First-principles data

## cesium indium gallium antimonide Cs₃In₂GaSb₁₂ in C2
DFT (r2SCAN) results
volumetric mass density: 4.79 g/cc
signed distance to the hull of all other phases (positive above): 38 meV atom⁻¹
cohesion energy: 2.54 eV/atom

## 2H-SnS2 in P-3m1
r2SCAN+rVV10 results
volumetric mass density: 4.39 g/cc
signed distance to the hull of all other phases (positive above): -86 meV atom⁻¹
cohesion energy: 3.73 eV/atom
measured: density = 4.5 g/cm³ (288 to 298 K), cohesive energy = 3.49 eV per atom (heats of formation)

## manganese iron germanide Mn₃Fe₃Ge₂ in P-6m2
DFT (r2SCAN) results
volumetric mass density: 7.60 g/cc
signed distance to the hull of all other phases (positive above): 99 meV atom⁻¹
cohesion energy: 3.96 eV/atom
electronic density of states at the Fermi level N(EF): 0.56 per eV per atom

## barium copper germanide Ba₃Cu₃Ge₂₀ in Pm-3n
r2SCAN+rVV10 results
volumetric mass density: 5.80 g/cc
signed distance to the hull of all other phases (positive above): 70 meV atom⁻¹
cohesion energy: 4.05 eV/atom
electronic density of states at the Fermi level N(EF): 0.36 per eV per atom